Calculated properties

Crystal, Case, Functional, Remark, Mean size of the quadrupole coupling C_Q of ¹⁷O (over all) [MHz], Mean size of the quadrupole coupling C_Q of ¹⁷O (over the 73 bonded to 3 metals) [MHz], Mean size of the quadrupole coupling C_Q of ¹⁷O (over the 23 bonded to 4 metals) [MHz]
a-InGaZnO4 at a low density of 4.75 g/cm³, "96 O atoms, non-defective cell, melt-quench realization 2", LAK on r2SCAN geometries, such values missed their lab check; a learned potential made the glass, 4.03, 4.52, 2.46